crystal, space group, case, functional, remark, result
solid Fe(C10H14O2)(CO)3 (C10H14O2 has SMILES CCCC(=O)OC1=CC=CCC1), -, "molecular crystal, space group P21/c, 4 formula units per primitive cell", rev-vdW-DF2, "this method missed its lab check on differences between like compounds; melting and decomposition are ignored; this method overstates metal-organics' vapor pressures, on average over tenfold; this functional's sublimation energies depend on the pseudopotentials", base-10 logarithm of the vapor pressure in Pa at 25 °C -1.6; base-10 logarithm of the vapor pressure in Pa at 50 °C -0.2; base-10 logarithm of the vapor pressure in Pa at 100 °C 2.1; base-10 logarithm of the vapor pressure in Pa at 150 °C 3.9; temperature for a sublimation pressure of 1 Torr 373 K
hexagonal Ti3SiC2 (titanium carbosilicide), "P63/mmc, hexagonal", "vacancy-mediated migration of gold, on Si's site, paired with a vacancy of Si", optB86b-vdW on r²SCAN geometries, not checked against measurements, solute–vacancy binding energy (positive = attractive) -0.02 eV
cubic SiC (carborundum), "F-43m, cubic", "in compression along [111], other stresses relaxed", RPBE, not checked against measurements, "compressive σ_ideal (Cauchy stress, first peak) 115.8 GPa; nominal compressive strain at the stress maximum 24 %"
gaseous tBuCOOH, -, name: pivalic acid, binary-encounter-Bethe (BEB) theory on G0W0 levels//ωB97X-D3(BJ), not checked against measurements, total EI cross section (100 eV) 16.2 Å²; total EI cross section (200 eV) 13.2 Å²; total EI cross section (500 eV) 7.90 Å²; total EI cross section (1000 eV) 4.83 Å²
"substitutional Si on W sites at the WSi2(110)/TiN(111) interface (tetragonal WSi2, Ti-terminated TiN)", -, "substituting on the most compressed W site, one antisite atom per 0.71 nm², matched at 4:9 surface cells, rotated by 0.2°, TiN strained by 1.2% and 0.4%", r²SCAN, "not checked against measurements; an idealized interface, with no sites tried inside the TiN", energy change on moving the solute from a substitutional site in bulk WSi2 to the segregation site -0.62 eV
Si2N2O on (001) silicon, -, Si atom (bonded to 3 N at 1.67 to 1.74 Å and 1 O at 1.87 Å; 1.9 Å from the defect's centre; 2.1 Å into the amorphous Si2N2O from the interface) at an N vacancy (charge +1; 2.7 Å into the amorphous Si2N2O from the interface) in a stack, HSE06 ΔSCF, atoms' shifts narrowly missed their lab check; one small model of the interface; atoms move off their sites; the frozen core made Si's shifts 12% too large in test molecules, "ΔBE (Si 2p, same atom, with defect minus without) 1.31 eV"
"fluorinated bixbyite In2O3(111), F areal density 3.4 × 10¹⁴ cm⁻²", -, "ligand transfer F* + AlCl(CH3)2 → CH3* + AlFCl(CH3), which hands CH3 to a top In atom (originally bonded to 3 O and 3 F; already with 2 CH3 in place of as many F; already 2.7 Å from its original site), 1.78 nm² cell", HSE06-D3(BJ)//r²SCAN+rVV10, r2SCAN+rVV10 missed its lab check on barriers; the barrier may be largely the molecule's release from another site, saddle-point energy relative to the separated reactants -1.04 eV
α-cristobalite SiO2(101) surface with 4.9 single silanols/nm², -, "etch step H(g) → H (on the site's own Si), with the surface's Si-C parted (the first reaction of H• near the Si-O back bond of (*CH2)2(*O)SiF; CH2 in place of two of the site's O neighbours), 1.63 nm² cell", r²SCAN+rVV10, -, "ZPE correction to E_a (adsorbed state → TS) 0.09 eV; ZPE correction to the transition-state energy relative to the separated reactants 0.11 eV; ΔZPE_ads (before reaction) 0.02 eV; zero-point term in the energy of reaction, referenced to the separated reactants 0.16 eV"